Simulation summary

Formula	Symmetry	Theory	Result	experimental value
Cs₂Ba₄CuZn₄Ge₄Si₂₅	P1, triclinic	DFT-r2SCAN	calculated density 4.09 g/cm^3; ΔE vs. competing phases 26 meV/atom; atomization energy per atom 3.99 eV/atom; DOS at EF 0.18 per eV per atom	-
YThSi₂	Pmma, orthorhombic	DFT-r2SCAN	calculated density 6.74 g/cm^3; ΔE vs. competing phases 37 meV/atom; atomization energy per atom 5.62 eV/atom; DOS at EF 0.53 per eV per atom	-
α-GaO(OH)	-	DFT-r2SCAN	calculated density 5.20 g/cm^3; ΔE vs. competing phases -13 meV/atom; atomization energy per atom 4.44 eV/atom	density = 5.23 g/cm³ (orthorhombic, 298 K)
CoNi3Ga4	Im-3m	DFT-r2SCAN	calculated density 8.94 g/cm^3; ΔE vs. competing phases 45 meV/atom; atomization energy per atom 4.08 eV/atom; DOS at EF 0.38 per eV per atom	-